Computed values

r2SCAN on HSE06 geometries predicts that a chromium atom occupying a silicon lattice site (Cr_Si) in β-silicon nitride (charge 0, spin 1, about Cs symmetry, nucleus: N with 2 Si at 1.73 Å and 1 Cr at 1.79 Å, 1.79 Å from the atom with the most spin) has a ¹⁴N NQCC of -1.10 MHz and a net unpaired spin inside the atomic Voronoi polyhedron of -0.024 electrons.